| compound | space group | method | remark | BeMg3S4–ZnMg3S4 mixing energy (I-42m endmembers as reference) [meV per atom] |
|---|---|---|---|---|
| Mg6ZnBeS8 | #38 | r2SCAN50 | doubtful: it includes the strain energy of another functional's geometry | 5.586 |